Computed values

crystal; case; theory; remark; result
reaction Ir(C2H4)2(acac)* → Ir(CH3C(O)CC(CH3)O)(C2H4)2* + H* on Ir(111) precovered with 11.2 Al per nm²; 1.61 nm² cell, acac: acetylacetonate; harmonic transition-state theory on r2SCAN+rVV10//rev-vdW-DF2; "the same calculation in rev-vdW-DF2 missed its lab check on clean surfaces' barriers; the barrier may be too high, as the path starts above the reactants' lowest state; the surface itself rearranges; the search may have missed a lower arrangement of the layer; may be too fast, as any rise to the separated fragments isn't counted"; log10 of the reactive uptake coefficient per gas-surface collision at T = 300 °C 0.0
the reaction AlH3(N(CH3)3)* → AlH2(N(CH3)3)* + H* on Mo(110) precovered with 2.3 acac per nm²; 1.75 nm² cell, acac: acetylacetonate; harmonic transition-state theory on RPBE//rev-vdW-DF2; "the layer has a lower arrangement that the search missed; may be too fast, as any rise to the separated fragments isn't counted"; log10 of the reactive sticking coefficient at 300 °C, neglecting site blocking by the layer 0.0
reaction Ru(cymene)(tmm)* → Ru(CH2C(CH)CH2)(cymene)* + H* on Ru(0001) precovered with 5.0 O per nm²; 1.59 nm² cell, cymene: p-cymene, tmm: trimethylenemethane; harmonic transition-state theory on r2SCAN+rVV10//rev-vdW-DF2; "the same calculation in rev-vdW-DF2 missed its lab check on clean surfaces' barriers; the barrier may be too low, as DFT didn't follow the whole path; any barrier to entering the layer is left out; may be too fast, as any rise to the separated fragments isn't counted"; log10 of the reactive sticking coefficient at 300 °C, neglecting site blocking by the layer 0.0
HCOOH(ads) → HCOO(ads) + H(ads) on acetylacetonate-covered Rh(211) (1.7 ligands/nm²); 1.78 nm² cell, acac: acetylacetonate; harmonic transition-state theory on r2SCAN+rVV10//rev-vdW-DF2; "the same calculation in rev-vdW-DF2 missed its lab check on clean surfaces' barriers; any barrier to entering the layer is left out; the slab's lower magnetic state isn't used"; log10 of the reactive sticking coefficient at 300 °C, neglecting site blocking by the layer 0.0